Compound	Space group	System	Method	Remark	Result
cubic CsPbBr3	Pm-3m, cubic	-	r2SCAN meta-GGA	doubtful: it includes the strain energy of another functional's geometry	E_f -1.6 eV/atom
intermetallic Pt2ZnPb2	P-3m1, trigonal	on the lattice of Pt2ZnGa2	r2SCAN meta-GGA	-	calculated band gap Eg 0.0 eV
Ba3ZnN2O	P4/mmm, tetragonal	-	optB88-vdW	-	calculated band gap Eg 0.5 eV
Sc4Hf2TlIn	P4/mmm	+0.75% biaxial strain in the (001) plane	r2SCAN meta-GGA	-	ε⊥ (normal to the (001) plane) -1.087 %